DFT results

GaInO₃ (0001) in #148, 4.8 Å thick film | PBEsol | ionization potential 5.42 eV